First-principles data

Formula & Space group & Case & Theory & Result \\
\hline
In6P5As & C2 & - & r2SCAN+D3(BJ)-ATM & formation energy from the elements -0.37 eV/atom \\
Au1 Fe2 Pd5 & #55 & neutral missing palladium atom (site 1 of 3), 32-atom host supercell & PBEsol+DMFT & maximum dynamically screened moment of a d shell in the paramagnetic state 3.021 Bohr magnetons; largest unscreened (instantaneous) d-shell local moment 3.117 Bohr magnetons \\
Co3 Si1 & #194 & tin-for-silicon substitution, site fraction 1/6 & mBEEF & density of states within about 0.4 eV of the Fermi energy 0.763 states/eV per atom; spin polarization P close to the Fermi level -48.29 %; net spin magnetic moment per cell 22.57 Bohr magnetons; maximum site-projected spin moment 1.367 Bohr magnetons \\
Ga1 In1 S4 Sr1 & #23 & - & DD-r2SCANH & median of the energy distribution of optical transitions 7.786 eV \\